Task: estimate the DFT-r2SCAN result for HfTi₂O₆ (space group C2/m).
Answer: hole mass (harmonic mean over directions) 1.097 m_e

Q: What does BLYP give for MgLaIrGe₂ (space group I4̄m2) (+2.4% uniaxial strain parallel to [001])?
A: The density of states within about 0.2 eV of the Fermi level is 0.529 states/eV per atom, the energy relative to the unstrained cell is 3.633 meV/atom and the uniaxial stress, positive in tension is 2.020 GPa.